| formula | space group | method | result |
|---|---|---|---|
| trigonal V₂ScCs₃O₈ | P-3m1, trigonal | DFT (r2SCAN) | B0 58 GPa |
| triclinic PtNi₃Fe | P-1, triclinic | DFT (r2SCAN) | ρλ along the worst axis 11.7 ×10⁻¹⁶ Ω m²; charge-current spin polarization Pj 73 % |
| α-ferric oxide | R-3c, rhombohedral | r2SCAN+U | average Bader volume of Fe 7.7 Å^3; average Bader volume of O 11.8 Å^3 |
| rhombohedral Ga₂Ni₃S₂ | R-3m, rhombohedral | DFT (r2SCAN) | occupied S 3p band center relative to the Fermi level -4.82 eV |
| monoclinic thallium copper carbonate | P2₁/c, monoclinic | r2SCAN shifted to the HSE06 gap | n(0) 1.92; high-frequency dielectric constant 3.69; index of refraction at 589 nm 1.98; optical birefringence (λ → ∞) 0.049; birefringence at 589 nm 0.058; Abbe number (νd) 19 |
| cubic Rh₄Mn₃Sc | Im-3m, cubic | DFT (r2SCAN) | DOS at EF 0.66 per eV per atom |
| C10H8I3InO2 | P-1 | r2SCAN+rVV10 | calculated lowest direct bandgap including spin-orbit interaction 2.11 eV |
| CdBeTe2 | I-42d | r2SCAN+rVV10 | principal EFG component Vzz at the Cd site 3.64 ×10²¹ V/m²; Cd quadrupolar asymmetry parameter ηQ 0.00; principal EFG component Vzz at the Be site -0.029 ×10²¹ V/m²; Be quadrupolar asymmetry parameter ηQ 0.00; modulus of the beryllium nuclear quadrupole coupling e²Qq/h 0.038 MHz; highest-frequency Be NQR line 0.019 MHz |
| tetragonal CuGeP₂ | I-42d, tetragonal | DFT (r2SCAN) | plasma frequency ωp 4.36 eV; Fermi velocity vF (rms) 4.82 ×10⁵ m/s; bulk resistivity × electron mean free path 14.3 ×10⁻¹⁶ Ω m²; minimum unscreened plasma frequency 4.25 eV; max. plasma freq. 4.56 eV; product of resistivity and electron mean free path along the most favourable axis 14.0 ×10⁻¹⁶ Ω m² |
| monoclinic Ga₃La | C2/m, monoclinic | DFT (r2SCAN) | B0 73 GPa |
| rhombohedral KRbHF | R3m, rhombohedral | DFT (r2SCAN) | principal EFG component Vzz at the F site -0.22 ×10²¹ V/m²; F quadrupolar asymmetry parameter ηQ 0.00 |
| monoclinic Nb₄CuSe₈ | C2/m, monoclinic | r2SCAN+rVV10 | mean interband ε″ (800–2500 nm) 6.5 |
| orthorhombic CuLi₂Br₃ | Imm2, orthorhombic | DFT (r2SCAN) | formation energy per atom -1.26 eV atom⁻¹ |
| tetragonal CuC₈H₁₆S₄I | I4, tetragonal | r2SCAN+rVV10 | electron effective mass for density of states calculations 2.2 m0; effective conduction band density of states (300 K) 8.4e+19 cm^-3; splitting between the lowest and second-lowest conduction bands 0.51 eV; hole effective mass 43 m0; effective hole mass for density of states calculations 24 m0; NV (300 K) 3e+21 cm^-3 |
| orthorhombic Mg₂O₂F₅ | Cmmm, orthorhombic | DFT (r2SCAN) | B/G ratio 2.74; longitudinal sound velocity 6.39 km/s; speed of sound (transverse waves) 3.16 km/s; mean sound speed 3.55 km/s; Debye temperature (ΘD) 476 K; minimum phonon thermal conductivity 1.4 W/(m·K) |
| hexagonal Ni₄MgB | P6/mmm, hexagonal | DFT (r2SCAN) | R at λ = 450 nm 55 %; R at λ = 550 nm 61 %; R at λ = 633 nm 62 %; R at λ = 650 nm 62 % |